Simulation summary

diffusion of the pair of substitutional Mn and a vacancy on Al sites along the Σ5 (310)[001] symmetric tilt grain boundary in CsCl-type IrAl by RPBE (remark: not checked against measurements) -> segregation energy from the same defect in bulk IrAl (negative if bound) 0.38 eV
orthorhombic Hf0.5Zr0.5O2(100) on amorphous SiO2, Si atom (bonded to 4 O at 1.56 to 1.66 Å; 3.5 Å from the defect's centre; 0.9 Å into the amorphous SiO2 from the interface) at an O vacancy with 2 Al in place of Hf and Zr beside it (charge +2; 1.2 Å into the orthorhombic Hf0.5Zr0.5O2 from the interface) in a stack by DFT-HSE06 (remark: one small model of the interface; the alloy is an ordered stand-in) -> intrinsic-atomic-orbital (IAO) charge of Si (ground state) 1.78 e
Cl/Ge(100)-(2×1) (1 ML, one Cl per dimer atom), surface Ge atom (bonded to 2 Ge, and to 2 O of the adsorbate; 3.6 Å below the adsorbate-free surface's top heavy atom) beside reacted RuO4 (inserted into a surface bond), θ = 0.78 nm⁻² by r2SCAN+rVV10 (remark: other products may be lower) -> shortest bond length Ge-Ge 2.38 Å, longest bond length Ge-Ge 2.50 Å, shortest bond length Ge-O (to the adsorbate) 1.81 Å, longest bond length Ge-O (to the adsorbate) 1.86 Å
Cr(CO)$_{6}$ on clean monoclinic HfO$_{2}$($\bar{1}$11), molecularly adsorbed at 0.76 per nm² by RPBE-D3//r2SCAN+rVV10 (remark: not checked against measurements) -> adsorption energy (negative if bound) -0.62 eV
baddeleyite (O$_{2}$Zr), (Cl$_{O}$–La$_{Zr}$) defect complex, charge +1, spin 1/2, on the O site with 3 Zr at a mean 2.09 Å, about C1 symmetry, nucleus: O with 4 Zr at 2.17 to 2.28 Å, 2.8 Å from the atom with the most spin by DFT-HSE06 (remark: this charge is never the stable one) -> isotropic ¹⁷O hyperfine coupling a -5.24 MHz, axial ¹⁷O hyperfine coupling b (A∥ = a + 2b) -4.21 MHz, quadrupole coupling eQVzz/h of ¹⁷O -0.94 MHz, field-gradient asymmetry η 0.39, net spin on the atom (in its Voronoi cell) 0.022 electrons, net s spin on the atom (in its PAW sphere) 0.001 electrons
thermal atomic layer deposition of platinum on Pt(111) from alternating pulses of Pt(CH$_{3}$)$_{2}$(1,5-cyclooctadiene) and N$_{2}$O, doses: 10 Pa for 2 s then 100 Pa for 10 s, with 5 s purges, cod: 1,5-cyclooctadiene by a mean-field microkinetic model on rev-vdW-DF2 (worse than guessing on published processes) (remark: this model missed its lab check; the precursor already loosens a ligand as it lands; the model has no sink for the precursor's carbon, so any that stays limits growth; self-limited growth, with solid C favoured) -> net Pt growth per cycle (300 °C) 0.42 atoms/nm²
indiffusion of atomic sulfur at the silicon/titanium-terminated TiSi(210) surface, axes b < c < a, 1.0 S atoms/nm², from its most stable site up to 2.15 Å deep to that 2.15 to 4.3 Å deep by rev-vdW-DF2 (remark: not checked against measurements; metastable, as a structure with a displaced host atom lies over 1 eV lower; the saddle leads to a state with a displaced host atom; not the effective barrier, as the route passes a lower minimum that would trap the atom) -> energy of the saddle point relative to the starting site (without zero-point energy) 1.12 eV
amorphous In-Ga-Zn oxide (In:Ga:Zn = 3:2:1), In atom (bonded to 5 O; to 6 O without the defect; 2.46 Å from the defect) at an O vacancy holding one H (charge +1; as H on metal; the missing O was bonded to 2 In, 1 Ga and 1 Zn; nearest metals Ga at 1.8 Å, Zn at 2.1 Å, In at 2.2 Å, In at 2.5 Å and In at 3.4 Å) by DFT-r2SCAN (remark: such values missed their lab check, which had only other elements; a learned potential made the glass) -> quadrupole coupling C_Q of ¹¹⁵In -223 MHz, field-gradient asymmetry η 0.63
cubic AsB, Au$_{i}$ defect by DFT-r2SCAN (remark: the spin is unsure; a lower state may be missing) -> unpaired electrons (charge +1) 0.0, unpaired electrons (charge 0) 1, unpaired electrons (charge -1) 0.0, local moment on the Au atom (charge 0, in its PAW sphere) 0.06 μB
substitutional Si on Mo sites at the MoSi$_{2}$(110)/TaN(0001) interface (tetragonal MoSi$_{2}$, Ta-terminated WC-type TaN), antisite defect on an Mo site 0.9 Å off the interface plane, 1 antisite per 0.71 nm², 4:9 surface-cell ratio, 0.1° in-plane rotation, TaN under 2.8% and 2.5% strain by DFT-r2SCAN (remark: not checked against measurements; an idealized interface, with no sites tried inside the TaN) -> segregation energy from a substitutional site in bulk MoSi2 (negative if bound) -1.92 eV
1 Ga_Mg + 1 Li_Mg in 16-formula-unit rock-salt MgO, most stable configuration found, fully relaxed, I4/mmm symmetry, pseudocubic a ≤ b ≤ c by PBEsol on r2SCAN+rVV10 geometries (remark: this method missed its lab check) -> optical permittivity along a 3.24, optical permittivity along b 3.24, optical permittivity along c 3.24
amorphous mixed oxide of indium, gallium and zinc in the atomic proportions 10:1:1, In atom (neighbours O at 2.08, 2.10, 2.17, 2.18, 2.26 and 2.27 Å; nearest metal Zn at 3.01 Å; 2.6 Å from the defect) at interstitial H (charge +1; as a hydroxyl; nearest metals In at 2.6 Å, In at 2.6 Å, Zn at 2.7 Å, In at 2.8 Å and In at 3.3 Å) by HSE06 ΔSCF on r2SCAN geometries (remark: not checked against measurements; a learned potential made the glass; without the cell's charged background, about 0.2 eV higher per unit of positive charge) -> core-level In 3d binding-energy shift (relative to its element's mean in the defect-free film) -0.26 eV
CN on the Al-terminated (100) surface of NiAl by RPBE//rev-vdW-DF2 (remark: the same calculation in rev-vdW-DF2 missed its lab check) -> formation energy (against CH4(g), NH3(g) and H2(g)) 2.19 eV
partially F-terminated AlN(0001) (three F to every four top Al atoms), Cl atom (bonded to Ti; one of 2 alike) of intact adsorbed TiCl4, θ = 1.00 nm⁻² by HSE06 ΔSCF on r2SCAN+rVV10 geometries (remark: not checked against measurements; the slab has an unscreened polarization field; a bond of the surface opens) -> core-level Cl 2p3/2 binding-energy shift (relative to Cl bonded to Ti in gaseous TiCl4) -0.94 eV
α-cristobalite SiO$_{2}$(101) surface with 4.9 single silanol groups per nm², band of the symmetric N-C stretch of CH3 bonded to N (mixed with the N-N stretch of NH bonded to Hf and N; one mode per cell) at the reacting site after the step O-HfCl3* + Me2NNH2 → O-HfCl2(NHNMe2)* + HCl (earlier: HfCl4 binds at O-H and loses Cl as HCl), cell covering 1.6 square nanometres by DFT-PBEsol (remark: the product may have lower forms) -> mean length of the stretching bonds 1.465 Å
a (001) superlattice of perovskite CaTiO3 and CaZrO3, 1 and 1 cation planes in turn, stress-free, space group P21, pseudocubic axes a ≤ b by PBEsol on r2SCAN+rVV10 geometries (remark: not checked against measurements) -> mean Born effective charge of Zr along a 5.78 e, mean Born effective charge of Zr along b 5.94 e, mean Born effective charge of Zr along c 6.43 e, mean Born effective charge of O along a -2.78 e, mean Born effective charge of O along b -2.82 e, mean Born effective charge of O along c -2.87 e
a free-standing (101) film of 6 cation layers cut from tetragonal (P42/nmc) ZrO2, indexed on a 3.6 × 3.6 × 5.2 Å cell, with 2 H2O taken up on each face, doped with 1 Si for Zr per 45 Å² cell, dopants in the second cation layer by r2SCAN on r2SCAN+rVV10 geometries (remark: the same calculation in r2SCAN+rVV10 missed its lab check) -> segregation energy from the film's middle (negative if favorable) -0.421 eV per Si
β-Ga2O3 (C2/m), Be on Ga's site next to Li on Ga's site, charge 0, spin 1/2, on the Ga site with 4 O at a mean 1.84 Å and the Ga site with 4 O at a mean 1.84 Å, about C1 symmetry, nucleus: O with 1 Be at 1.65 Å and 2 Ga at 1.86 to 2.06 Å, 2.32 Å from the atom with the most spin by DFT-HSE06 -> isotropic ¹⁷O hyperfine coupling a -67.5 MHz, axial ¹⁷O hyperfine coupling b (A∥ = a + 2b) -53.4 MHz, quadrupole coupling eQVzz/h of ¹⁷O 1.53 MHz, field-gradient asymmetry η 0.57, net spin on the atom (in its Voronoi cell) 0.316 electrons, net s spin on the atom (in its PAW sphere) 0.010 electrons
amorphous Ga-Zn oxide (Ga:Zn = 2:1), O atom (bonded to 3 Ga; 2.72 Å from the defect) at interstitial H (charge -1; as H on metal; nearest metals Ga at 1.6 Å, Ga at 3.3 Å, Ga at 3.4 Å, Ga at 3.5 Å and Ga at 3.5 Å) by HSE06 on r2SCAN geometries (remark: such values missed their lab check; a learned potential made the glass; usually not the lowest form at this charge) -> quadrupole coupling C_Q of ¹⁷O 6.47 MHz
the reaction MoI4* + SiI3* → MoI3* + SiI4* on Si-terminated hexagonal MoSi2(10-11) by harmonic transition-state theory on RPBE//rev-vdW-DF2 (remark: the surface itself rearranges; an adsorbate has partly split) -> log10 of the forward rate constant in s⁻¹ (200 °C, per site at unit coverages) -0.5, log10 of the forward rate constant in s⁻¹ (300 °C, per site at unit coverages) 1.8, log10 of the forward rate constant in s⁻¹ (400 °C, per site at unit coverages) 3.5
hydroxylated bixbyite Y2O3(111), with 3.1 bridging OH per nm², F atom (in C2F3O2; bonded to C; one of 2 alike) of the adsorbed product of the step OH* + CF3COOH → O2CCF3* + H2O, coverage 0.52 per nm² by PBEsol ΔSCF on r2SCAN+rVV10 geometries (remark: not checked against measurements; the product may have lower forms) -> core-level F 1s binding-energy shift (relative to F bonded to C in gaseous CF3COOH) -1.41 eV
5-coordinated surface site of GaF$_{3}$ (01$\bar{1}$2), reaction Ga(N2H4)* + 3 F* → Ga vacancy + GaF3(N2H4)(g) at a top Ga atom (originally bonded to 5 F), simulation cell with a 2.01 nm² cross-section parallel to the surface by ωB97M-V//r2SCAN+rVV10 (remark: not checked against measurements) -> desorption energy of the etch product 5.35 eV
Ge dangling bond (Ge_3≡Ge•) with added H near the SiO$_{2}$/Ge(001) interface, 1.0 Å on the germanium side of interface no. 2 by DFT-HSE06 (remark: one site in one model; shallow levels aren't counted; a lower structure may be missing) -> stable charge across the gap of Ge 0.00 e
amorphous mixed oxide of indium, gallium and zinc in the atomic proportions 2:3:1, O atom (bonded to 2 In and 2 Ga; 3.27 Å from the defect) at an O vacancy (charge 0; the missing O was bonded to 2 In and 2 Ga; nearest metals Ga at 1.6 Å, In at 1.8 Å, In at 2.5 Å, Ga at 2.8 Å and Zn at 2.9 Å) by HSE06 on r2SCAN geometries (remark: such values missed their lab check; a learned potential made the glass) -> quadrupole coupling C_Q of ¹⁷O 3.18 MHz
ZB AsGa, (Ga$_{As}$–Zn$_{Ga}$) defect complex, charge 0, spin 1/2, about Cs symmetry, nucleus: Ga with 3 As at 2.42 to 2.47 Å and 1 Ga at 2.50 Å, 2.5 Å from the atom with the most spin, mean of 2 alike by DFT-HSE06 (remark: probably depends on the cell's size; the isotropic part lacks core polarization) -> isotropic ⁶⁹Ga hyperfine coupling a 173 MHz, axial ⁶⁹Ga hyperfine coupling b (A∥ = a + 2b) 42.7 MHz
hexagonal GaN, (Ca$_{Ga}$–Cd$_{Ga}$) defect complex, total spin moment of 0 μB in the 0 charge state and 1 μB in the -1 charge state by HISS (remark: the spin is unsure; may be a broken-symmetry spin state) -> mass-weighted displacement ΔQ between the charge states (0/-1) 2.11 amu^½ Å, largest displacement of an atom between the charge states (0/-1) 0.15 Å
atomic N adsorbed on Mo(110) precovered with 4.5 N(CH3)2 per nm², 1.12 nm² cell by r2SCAN+rVV10//rev-vdW-DF2 (remark: the same calculation in rev-vdW-DF2 missed its lab check on clean surfaces) -> formation energy (against NH3(g) and H2(g)) -0.96 eV, change in adsorption energy from the clean surface (positive if weaker) -0.01 eV
Ni diffusion along the Σ5 (210)[001] symmetric tilt grain boundary in fcc Rh by DFT-PBEsol (remark: the same calculation in r2SCAN missed its lab check) -> activation energy including any defect formation (along [001]) 1.63 eV, activation energy including any defect formation (along [1-20]) 2.31 eV, activation energy in the easiest direction minus the bulk's -2.14 eV, activation energy in the easiest direction minus the bulk's, plus the segregation energy -2.39 eV
solid Sm(C4H14NSi2)3(thf)2 (C4H14NSi2 has SMILES C[SiH](C)[N-][SiH](C)C), molecular solid crystallizing in P21/c, primitive cell containing 4 formula units by r2SCAN-D4//rev-vdW-DF2 (remark: the same calculation in rev-vdW-DF2 missed its lab check on differences between like compounds) -> static sublimation energy (no vibrations) 148.9 kJ/mol, sublimation enthalpy at 298 K (estimated as the static energy minus 2RT) 144.0 kJ/mol, D4 dispersion part of the static sublimation energy 107.4 kJ/mol
SiH$_{2}$F$_{2}$* → SiHF$_{2}$* + H* on Si-terminated HfSi(210) (b < c < a) by r2SCAN+rVV10//rev-vdW-DF2 (remark: not checked against measurements) -> reaction energy (each species adsorbed separately) 0.38 eV
outward diffusion of N at the Cu(110) surface, 1.8 N atoms/nm², from its most stable site up to 2.15 Å deep to that on the surface by RPBE + harmonic transition-state theory on rescaled rev-vdW-DF2 geometries and vibrations (remark: the same calculation in rev-vdW-DF2 missed its lab check; a host atom moved far off its site) -> log10 of the rate constant in s⁻¹ (200 °C) 12.4, log10 of the rate constant in s⁻¹ (300 °C) 12.5, log10 of the rate constant in s⁻¹ (400 °C) 12.6
Si on Sn's site in free-standing monolayer SnSe (puckered) by DFT-HSE06 (remark: one charge is never the lowest in HSE06 (negative U); such values missed their lab check) -> transition level above valence band (+1/0) 0.16 eV, transition level below conduction band (+1/0) 1.44 eV, transition level relative to the vacuum level (+1/0) -4.61 eV